We ran ωB97M-V/SMD//B3LYP-D4 with 12 explicit outer waters on the deprotonation of aqueous [Y(C₂H₅O₇P₂)(H₂O)₆] to give [Y(C₂H₄O₇P₂)(H₂O)₄]⁻, 2 H₂O and H⁺ (ligand, in any protonation state: 1-hydroxyethane-1,1-diphosphonate) (remark: this method missed its lab check; the method's mean absolute error on like measurements is 1.6 log units) and found that its pKa value at 25 °C is 8.9 and its standard Gibbs energy of reaction (ΔrG°) at 25 °C is 50.9 kJ/mol.

When an N dangling bond (backed by three Si) with added F near the interface of Si3N4 on Si(111) (distance from interface 1 into the amorphous Si₃N₄: 5.1 Å) is calculated with HSE06 (remark: one site in one model; the site was built around H, so may be tight; a lower structure may be missing; not checked against measurements), the EB for F relative to F_i 5.2 Å into a-Si₃N₄ (EF at Si VBM, EB > 0 bound) is -1.78 eV, the fluorine binding energy relative to the interstitial 5.2 Å inside amorphous Si₃N₄, with the Fermi level at the middle of the Si band gap (positive if bound) is -2.90 eV and the F binding energy (positive if bound) relative to interstitial F 5.2 Å into amorphous Si₃N₄, Fermi level at the CBM of Si is -4.03 eV.

When single Ga atom on unsupported 1H-phase WSe₂ monolayer with a W vacancy and three of the Se atoms bonded to it also missing, cut from the upper face (at the energy maximum along the penetration reaction coordinate) is calculated with r²SCAN+rVV10, the signed height from the midplane of the layer, positive above is 1.70 Å, the net Bader charge of Ga is 0.31 e, the Hirshfeld moment on Ga is 0.25 μB, the total magnetisation is 1 μB, the shortest Ga-Se distance is 2.70 Å and the shortest Ga-W distance is 2.77 Å.

We ran ωB97M-V/SMD//B3LYP-D4 on the aqueous SiF₃-Ge(GeH₃)₃ + OH⁻ reaction (Si–Ge cleavage, SiGe cluster model) (3 added explicit waters, c(etchant) = 1 mol/L, along the associative path) (remark: this method missed its lab check) and found that its G(first intermediate, adduct) − G(separated reactants) at 25 °C is -67.3 kJ/mol, its G(TS2) − G(separated reactants) for the Si–Ge bond-breaking step at 25 °C is -46.2 kJ/mol, its Gibbs free energy of the second intermediate (bond cleaved, new group on the central atom) relative to the separated reactants at 25 °C is -49.8 kJ/mol, its free-energy change at 25 °C on going from the isolated reactants to the third transition state (formation of the Si-O bond) is -47.5 kJ/mol, its ΔG(INT3) vs. separated reactants (bond broken, new group on the center, 25 °C) is -60.1 kJ/mol and its free energy of the H-transfer transition state TS4 relative to the isolated reactants at 25 °C is -49.0 kJ/mol.

When the wet-etch reaction in which aqueous OH⁻ breaks the Si-Si bond of silicon modeled as a SiH(SiH₃)₂-SiH₃ cluster (1 extra explicit H2O, etchant concentration 1 mol/L, stepwise via adduct) is calculated with ωB97M-V/C-PCM//B3LYP-D4 (remark: this method missed its lab check; with so few waters the barrier may be far off), the Gibbs free energy barrier at 25 °C (largest rise from the reactants or any preceding minimum) is 32.6 kJ/mol and the log10 of the per-bond transition state theory rate in s⁻¹ at 25 °C in 1 M etchant is 7.1.

We ran r²SCAN on B on Si's site with added H near the interface of nitrided SiO2 on 4H-SiC(11-20) (1.9 Å into the 4H-SiC from interface 1) (remark: one site in one model; not checked against measurements) and found that its H binding energy, interstitial reference 6.8 Å into the 4H-SiC (positive = bound), p-type limit with EF at the 4H-SiC VBM is 2.71 eV, its ΔEb (positive if bound) with respect to H_i 6.8 Å deep in the 4H-SiC, EF at midgap(4H-SiC) is 3.11 eV and its binding energy of H (positive for bound) referenced to the H interstitial 6.8 Å deep in 4H-SiC, EF at the conduction-band minimum of 4H-SiC is 0.67 eV.

When the band of the rock of CH3 bonded to N (the 3rd highest in wavenumber of 3 such; 2 modes per cell) at the reacting site after the step SiMe3(NMe2) → SiMe3* + NMe2* on bare MgO(100) (1.4 nm² cell) is calculated with rev-vdW-DF2 (remark: not checked against measurements; the product may have lower forms), the integrated IR absorption intensity per cell, polarised along the surface normal is 0.0 km/mol.

We ran a mean-field microkinetic model on rev-vdW-DF2 (worse than guessing on published processes) on three-step thermal ALD of iridium on the Ir(100) surface with an IrCp(COD)–O₃–H₂ pulse sequence (doses: 10 Pa for 2 s then 100 Pa for 10 s then 100 Pa for 10 s, with 5 s purges, cod: 1,5-cyclooctadiene) (remark: this model missed its lab check; the model has no sink for the precursor's carbon, so any that stays limits growth; the precursor may go on decomposing, so the real window may end far lower; the film may be impure) and found that its bottom of the ALD process temperature window, scan of 50–400 °C is 225 °C.

We ran r²SCAN on Ca at the Si position in orthorhombic titanium silicide TiSi₂ (Cmcm, #63) (energetically preferred site among the inequivalent ones) (remark: not checked against measurements) and found that its Ca impurity formation energy, referenced to bulk Ca and bulk Si is 2.68 eV.

When the band of the bend of CH bonded to two C and two Mo (mixed with the skeletal bend at CH bonded to two C and two Mo; the 7th highest in wavenumber of 7 such; 3 modes per cell) at the reacting site after the step RuCp2 → Ru(C5H5)* + C5H5* on clean Mo(110) (in-plane cell area of 1.1 nm²) is calculated with r²SCAN+rVV10 (remark: not checked against measurements; the product may have lower forms), the integrated IR absorption intensity per cell, polarised along the surface normal is 1.1 km/mol.

When a (100)-oriented freestanding β-Ga₂O₃ (C2/m) film 6 cation layers thick (indexed on a 12.2 × 3.0 × 5.8 Å cell, 2×1 cell, bare, doped with 2 N for O and 1 O vacancy per 35 Å² cell, dopants in the second cation layer) is calculated with PBEsol on r²SCAN+rVV10 geometries (remark: the same calculation in r2SCAN+rVV10 missed its lab check), the E_seg relative to the film center (negative favors segregation) is 0.310 eV per N.

We ran rev-vdW-DF2 on SiH3Cl adsorbed on Si-terminated CoSi2(111) precovered with 5.4 Co per nm² (1.12 nm² cell) (remark: an adsorbed state may be short-lived; it may split as it lands) and found that its nearest-neighbour Si_ads–Co_surf distance is 2.29 Å, its shortest Si-Si bond length at the adsorbate/surface interface is 2.65 Å, its nearest-neighbour H_ads–Co_surf distance is 1.53 Å, its nearest-neighbour Cl_ads–Co_surf distance is 2.31 Å, its longest intra-adsorbate Si-H bond length is 1.90 Å and its Si–Cl bond length in the adsorbate is 2.22 Å.

When a Zr–Zr defect pair (Zr_Hf–Zr_Hf) in monoclinic HfO₂ (N↑ − N↓ equivalent to 0 μB at q = 0 and 1 μB at q = -1) is calculated with DD-r²SCAN, the transition level ε(0/-) measured from the VBM is 5.99 eV and the transition level ε(0/-) measured down from the CBM is 0.59 eV.

When La_Hf in the TiN(001)/m-HfO₂(010)/TiN(001) stack with 7.5 excess O per nm² (8.5 angstrom from the electrode's outer atomic plane at interface no. 1, inside monoclinic HfO₂, bonding partners 7 O, 9.4×10¹³ per square centimetre) is calculated with r²SCAN (remark: one site in one model), the formal charge state of the defect at the electrode's EF is -1 e, the number of electrons transferred from the defect to the electrode (Bader) is -0.34, the net Bader charge of the La atom is 2.14 e and the nearest-neighbor distance of the La atom, to O is 2.230 Å.

We ran harmonic transition-state theory on rev-vdW-DF2 on SiH₃N(CH₃)₂(ads) → N(CH₃)₂(ads) + SiH₃(ads) on Si-terminated MoSi₂(112) (tetragonal phase) precovered with 1.8×10¹⁴ C₆H₆ per cm² (in-plane cell area 1.65 nm²) (remark: this method missed its lab check on clean surfaces' barriers; an adsorbed state may be short-lived; the barrier may be too high, as the path starts above the reactants' lowest state; the surface itself rearranges; may be too fast, as any rise to the separated fragments isn't counted) and found that its log10 of the rate constant of the forward reaction in s⁻¹ at 200 °C is 2.5, its log10 of the rate constant of the forward reaction in s⁻¹ at 300 °C is 4.4 and its log10 of the rate constant of the forward reaction in s⁻¹ at 400 °C is 5.6.

We ran RPBE//rev-vdW-DF2 on the reaction Ru(hfac)2(CO)2* → Ru(hfac)2(CO)* + CO* on Ru(0001) precovered with 3.8 NH per nm² (1.59 nm² cell, hfac: hexafluoroacetylacetonate) (remark: any barrier to entering the layer is left out) and found that its transition-state energy referenced to the vapor-phase reactant is 1.02 eV.

When a Si atom (bonded to 4 O at 1.53 to 1.69 Å; 1.5 Å from the defect's centre; 4.0 Å into the amorphous SiO2 from the interface) at an O dangling bond (backed by one Si) (charge -1; 5.5 Å into the amorphous SiO2 from the interface) in a stack of SiO₂ on Si₀.₅Ge₀.₅(001) pseudomorphic to Si is calculated with PBEsol ΔSCF on HSE06 geometries (remark: atoms' shifts narrowly missed their lab check; one small model of the interface; the alloy is an ordered stand-in; the frozen core made Si's shifts 12% too large in test molecules; includes this model's interface dipole), the Si 2p core-level shift relative to the mean binding energy inside defect-free Si₀.₅Ge₀.₅ is 0.91 eV, the initial-state contribution to the Si 2p core-level shift relative to the mean line position inside defect-free Si₀.₅Ge₀.₅ is -1.48 eV and the Si 2p CLS, final-state term (zero at the mean line inside defect-free Si₀.₅Ge₀.₅) is 2.39 eV.

When a Ga atom (neighbours O at 1.87, 1.87, 1.97 and 2.01 Å; H at 1.69 Å; nearest metal Ga at 3.19 Å; 1.69 Å from the defect) at an O vacancy with one H 4.2 Å away (charge -1; as H on metal; the missing O was bonded to 2 In and 2 Ga; the metals nearest to the vacant site are In at 1.6 Å, Zn at 1.8 Å, Ga at 1.9 Å, Ga at 3.1 Å and Ga at 3.6 Å) in a-InGaZnO (In:Ga:Zn = 2:3:1) is calculated with r²SCAN (remark: such values missed their lab check; a learned potential made the glass; it may ionize in a larger cell; metals trap two of the electrons, and in HSE06 such forms are almost never as stable as charge +1), the ⁷¹Ga QCC (C_Q) is -7.8 MHz and the quadrupole asymmetry parameter η is 0.39.

When an O–Mn defect pair (O_N–Mn_Ga) in hexagonal GaN (global-minimum configuration found for each charge state) is calculated with r²SCAN (remark: the pair may not be bound; not checked against measurements), the transition level ε(2+/+) measured from the VBM is 0.21 eV, the pressure coefficient of the (+2/+1) charge transition level with respect to the valence band edge is 1 meV/GPa and the rate of change with pressure of EC − ET for the (+2/+1) level is 35 meV/GPa.

When a Ti atom (bonded to 1 N at 2.08 Å, 1 O at 2.47 Å and 4 Al at 2.73 to 3.03 Å; bonded to the added N; in the electrode's outer plane) at N on C's site (2.1 Å into the electrode from the electrode's outer plane) in a stack of m-phase HfO₂(001) contacted on both sides by Ti₃AlC(001) is calculated with r²SCAN ΔSCF (remark: atoms' shifts narrowly missed their lab check; one small model of the interface; the stack's own moments are left out), the Ti 2p3/2 BE (vs. EF, calibrated to one measured line) is 454.37 eV and the Ti 2p BE shift vs. the mean BE inside the defect-free electrode is 0.19 eV.

When a Sc–O defect pair (Sc_Si–O_C) in 4H-SiC (P6₃mc, #186) (on a hexagonal C lattice site and a quasi-cubic Si lattice site, total spin moment 1 μB in the 0 charge state and 0 μB in the -1 charge state) is calculated with DD-r²SCAN (remark: such barriers missed their lab check, and real ones can be far lower), the classical e⁻ capture barrier (CCD curve crossing, q_initial = 0) is 0.01 eV, the Marcus-theory energy barrier to electron capture, initial charge 0 is 0.00 eV and the Marcus barrier for valence-band hole capture by the -1 charge state is 2.00 eV.

We ran HSE06 ΔSCF on r²SCAN geometries on the O atom (of those within 4 Å) whose 1s level changes most at an O vacancy (charge 0) in a-InGaZnO (In:Ga:Zn = 2:1:2) (remark: not checked against measurements; a learned potential made the glass; some sites may ionize in a larger cell; some sites include a lasting rearrangement of the glass) and found that its average O 1s binding energy shift of 27 sites with respect to the O average in the defect-free film is -0.01 eV, its O 1s BE shift vs. the defect-free film's O mean (lowest of 27 sites) is -0.53 eV, its highest O 1s core-level shift among 27 sites, relative to the mean O 1s binding energy of the defect-free film is 0.50 eV, its 1σ width of the O 1s core-level shift (CLS) distribution for 27 sites is 0.27 eV and its average O 1s binding energy shift of the 5 O atoms coordinated by 2 In, 1 Ga and 1 Zn, with respect to the O average in the defect-free film is 0.04 eV.

We ran CCSD(T) with a fixed core hole on r²SCAN+rVV10 geometries on a C atom (bonded to 3 F and C) of gaseous 2,2,2-trifluoroethanol (CF3CH2OH) (isolated molecular species) and found that its C 1s core-level shift with respect to C bound to 4 H atoms in gaseous CH₄ is 7.82 eV.

When a N–Ga defect pair (N_O–Ga_In) in bixbyite In₂O₃ (Ia3̄, #206) (charge +2, C1 symmetry, local vibrational mode: the highest of 2, mainly a stretch of O-N) is calculated with HSE06 at r²SCAN's lattice (remark: its lab check passed, but had no case like this), the harmonic vibrational wavenumber is 1144 cm⁻¹.